Computed values

AlWTi₃ (C2/m) by r2SCAN → number of 3d electrons per titanium atom in filled states 2.9, mean energy of the filled titanium 3d states measured from the Fermi level -1.39 eV, number of 5d electrons per tungsten atom in filled states 5.2, mean energy of the filled tungsten 5d states measured from the Fermi level -1.91 eV, number of 3p electrons per aluminum atom in filled states 2.6, mean energy of the filled aluminum 3p states measured from the Fermi level -2.53 eV
V₆Zr₂Sb₉ (P4/nmm) by r2SCAN → number of 4d electrons per zirconium atom in filled states 3.2, mean energy of the filled zirconium 4d states measured from the Fermi level -2.40 eV, number of 3d electrons per vanadium atom in filled states 4.0, mean energy of the filled vanadium 3d states measured from the Fermi level -1.72 eV, number of 5s electrons per antimony atom in filled states 1.6, mean energy of the filled antimony 5s states measured from the Fermi level -9.70 eV